First-principles data

[r2SCAN+rVV10] C6H10FNO4 (P-1): electron density of states mass = 6.2 m_e, effective density of conduction states at 300 K = 3.9e+20 per cm³, distance to the next conduction band = 0.09 eV, hole mass = 17 m_e, hole density of states mass = 15 m_e, effective density of valence states at 300 K = 1.5e+21 per cm³
[r²SCAN] Mg4HfPd5 (P4/mmm): plasma frequency = 5.70 eV, rms Fermi velocity = 6.61 ×10⁵ m/s, resistivity times mean free path = 10.9 ×10⁻¹⁶ Ω m², lowest plasma frequency = 5.56 eV, highest plasma frequency = 5.97 eV, resistivity times mean free path along best axis = 10.5 ×10⁻¹⁶ Ω m²
[r²SCAN] Ba₂Ni₄CuSi₄ (C2/m): states at the Fermi level per eV per atom of its element (Ba 5d) = 0.58, states at the Fermi level per eV per atom of its element (Ni 3d) = 0.64, states at the Fermi level per eV per atom of its element (Cu 3d) = 0.12, states at the Fermi level per eV per atom of its element (Si 3p) = 0.52
[r2SCAN+U+rVV10] RbTlCuCl₄ (P2₁/m): magnetic moment = 0.00 μB per atom